First-principles data

The reaction O-H* + MoCp2H2 → O-MoH(C5H5)2* + H2 (MoCp2H2 = bis(cyclopentadienyl)dihydridomolybdenum) at a full inhibitor layer of bis(dimethylamino)dimethylsilane (bound by SiMe2(NMe2)2 + H* → SiC4H12N* + C2H7N; 2.1 per nm²), less one molecule per cell, on amorphous SiO2 with 4.1 OH per 100 Å² of surface (supercell area of 1.45 nm²) was studied in r2SCAN+rVV10 (remark: not checked against measurements; one patch of a glass that a learned potential made; the reference layer relaxed to a lower form; the slab has a lower form), where its reaction energy from the separated reactants to the adsorbed products equals -0.20 eV and its ΔE_r for non-interacting reactants going to non-interacting products equals -0.12 eV.
N on O's site next to a vacancy of O in InGaZnO4 (P2/m) (Ga and Zn ordered in rows, charge +1, Cs symmetry, atom: the defect's N, with 2 Ga and 2 Zn as neighbours) was studied in DFT-r2SCAN, where its highest single-atom vibrational wavenumber with all other atoms frozen equals 762 cm⁻¹, its Einstein wavenumber along the intermediate principal axis (all other atoms fixed) equals 517 cm⁻¹ and its lowest principal Einstein frequency of the atom with the rest of the lattice held fixed equals 511 cm⁻¹.